First-principles data

| Crystal | Space group | System | Theory | Energy gap Eg from PBE0 with a mixing parameter of 20% [eV] |
|---|---|---|---|---|
| orthorhombic Mg₃MoN₄ | Pmn2₁ | share: 20 | PBE0 with 20% exact exchange | 4.63 |